4H-silicon carbide, nearest-neighbor C_i–O_i pair, 4H phase, +1 charge state, spin-1/2 state, near-Cs symmetry | PBEsol on HSE06 geometries | total spin population on the C atoms: 0.74 electrons | total spin population on the O atoms: 0.01 electrons | total spin population on the Si atoms: 0.26 electrons